DFT results

According to vdW-DF-cx, a neutral H interstitial in 1T-TiTe2 (space group P-3m1) (27-atom cell) has a DOS near EF (about ±0.4 eV) of 0.494 states/eV per atom.